## bare W(110), reaction HfI4 → HfI3* + I* at a full inhibitor layer of aniline (bound by aniline → C6H6N* + ½ H2; 2.7 per nm²), less one molecule per cell,, 1.48 nm² cell, gas at 10 Pa
transition-state theory on r²SCAN+rVV10 results
remark: not checked against measurements; other bonds change too; with estimated vibrations
log10 of the backward rate constant (s⁻¹) at 250 °C: -2.2